Computed values

compound; symmetry; case; method; remark; result
Al5PtCo2Ir2; C2/m, #12; neutral Va_Al defect (next to 6 Al, 3 Co, 3 Ir and 2 Pt), relative to the pure elements, supercell of 30 atoms; DFT (r2SCAN); -; defect formation energy 2.61 eV
Al3Pt2Ru2Ti; P4mm, #99; Au_Ru defect (next to 4 Al, 1 Pt, 5 Ru and 4 Ti), 1 in every 8 substituted; DFT (r2SCAN); -; "lattice constant a 3.100 Å; lattice constant c 11.87 Å; mean distance from the doped site to its 14 nearest neighbours 2.870 Å; change in volume per atom 1.127 %"
AuZn2Ga; -; (110) film, about 7 Å thick, with Ni for the outermost Au; DFT (PBEsol); -; work function 4.53 eV
dimagnesium iron hexahydride; Fm-3m, #225; neutral Va_Mg defect, 36-site supercell; mBJ; -; "net spin moment of the cell 2 μB; largest spin moment on one atom 0.558 μB"
Al6Au2Pd; C2/m, #12; neutral Va_Au defect, 45-site supercell; hybrid DFT (HSE06); -; density of states within about 0.4 eV of the Fermi level 0.280 states/eV per atom
Al3GaZn4Y2; P-4m2, #115; Sn_Ga defect, 1 in every 4 substituted; r²SCAN-L; -; density of states within about 0.4 eV of the Fermi level 0.234 states/eV per atom
ZnCd4STe4 (100); Imm2, #44; 6.7 Å thick layer; vdW-DF3-opt1; doubtful: the cells may differ in a second way, such as a distortion that only some of them made, so their differences needn't come from the stated change; electron affinity 4.12 eV
DyLiSe2 (11-20); R-3m, #166; 4.0 Å thick layer; PBEsol+SOC; -; electron affinity 4.92 eV
PtIr5 (010); Cmmm, #65; 5.8 Å thick layer; vdW-DF-cx; -; work function 5.20 eV
PtTiSe4; -; In_Ti defect in a sheet, 1 in every 6 substituted; vdW-DF-cx; -; work function 5.50 eV
Zn3Cd4S7; Imm2, #44; P_S defect (site 4 of 7), 1 in every 14 substituted; GAM; -; "theoretical widest gap near the Fermi level 1.466 eV; theoretical gap between filled and empty levels 0.000 eV"
NbTaP2; Pc, #7; Sb_P defect (next to 1 Nb and 5 Ta), 1 in every 16 substituted; r²SCAN+D3(BJ)-ATM; -; theoretical gap between filled and empty levels 0.000 eV
Hg3CdS4; Amm2, #38; -; DFT (r2SCAN); -; volume 27.3 Å³ per atom
Cu2CeLiP2; P-3m1, #164; -; optPBE-vdW; -; net moment 0.14 μB per atom
Ba3IrO6; C2/m; (010) surface, 9.0 Å film; hybrid DFT (HSE06); "not the ground state; doubtful: the cells may differ in a second way, such as a distortion that only some of them made, so their differences needn't come from the stated change"; theoretical band gap 1.15 eV
MoAl2O6 (100); P42/mnm, #136; 6.7 Å thick layer; hybrid DFT (HSE06); -; surface energy 1.13 J/m²